First-principles data

RPBE run on sulfur at the Σ3 (111)[11̄0] symmetric tilt grain boundary in fcc copper, one impurity atom per 0.66 nm² (remark: only its sign in r2SCAN was checked against measurements) finished: Rice-Wang change in the work of separation per solute atom (negative if embrittling) (solute at its most stable site on either fracture surface) = -1.99 eV
GGA-PBEsol run on Ru at the bcc Mo Σ11 (332)[11̄0] symmetric tilt boundary, one impurity atom per 0.93 nm² (remark: only its sign in r2SCAN was checked against measurements) finished: Rice-Wang change in the work of separation per solute atom (negative if embrittling) (solute at its most stable site on either fracture surface) = 0.52 eV
GGA-PBEsol run on P-doped Σ13 (314̄0)[0001] symmetric tilt grain boundary in hcp Ru, one impurity atom per 0.83 nm² (remark: only its sign in r2SCAN was checked against measurements) finished: Rice-Wang change in the work of separation per solute atom (negative if embrittling) (solute at its most stable site on either fracture surface) = -0.88 eV